Simulation summary

Crystal  System  Functional  Remark  Core-level Mo 3d5/2 binding energy (from the Fermi level, calibrated to one measured line) [eV]  Core-level Mo 3d5/2 binding-energy shift (relative to the substrate's own line) [eV]  Initial-state part of the Mo 3d5/2 shift (relative to the substrate's own line) [eV]  Final-state (screening) part of the Mo 3d5/2 shift (relative to the substrate's own line) [eV]
Mo(110) with half a monolayer of O adsorbed at three-fold hollows in a (2×1) pattern  surface Mo atom (bonded to H, O and 10 Mo; 1.1 Å below the adsorbate-free surface's top heavy atom) beside intact adsorbed SiH3(NMe2), areal coverage of 0.89 per square nanometer  r²SCAN ΔSCF on r²SCAN+rVV10 geometries  its lab check passed, but had no case like this; at best metastable, as a reacted form is lower  228.03  0.14  0.26  -0.12